First-principles data

Formula, Symmetry, System, Method, Remark, Result
non-crystalline InGaZnO₄, -, "Zn atom (neighbours O at 1.89, 1.91, 1.91 and 2.47 Å; nearest metal Ga at 2.92 Å; 4.52 Å from the defect) at an O vacancy holding one H (charge 0; as H on metal; the missing O was bonded to 3 In and 1 Zn; nearest metals Zn at 1.8 Å, In at 2.2 Å, In at 2.4 Å, In at 2.6 Å and Zn at 3.0 Å)", HSE06 on r²SCAN geometries, not checked against measurements; a learned potential made the glass; it may ionize in a larger cell; the isotropic part lacks core polarization; this form is never the stable one in HSE06, isotropic ⁶⁷Zn hyperfine coupling 18.0 MHz; principal ⁶⁷Zn hyperfine value (smallest in size) 14.5 MHz; principal ⁶⁷Zn hyperfine value (middle in size) 15.4 MHz; principal ⁶⁷Zn hyperfine value (largest in size) 24.2 MHz
HfZrO₄ (HZO), "Pc, monoclinic", "tungsten incorporated on the hafnium sublattice, polar orthorhombic phase, Hf and Zr in alternate (001) planes, charge 0, spin 1, about C1 symmetry, nucleus: Hf with 7 O at 2.03 to 2.26 Å, 3.5 Å from the atom with the most spin", r²SCAN on HSE06 geometries, -, net spin on the atom (in its Voronoi cell) 0.004 electrons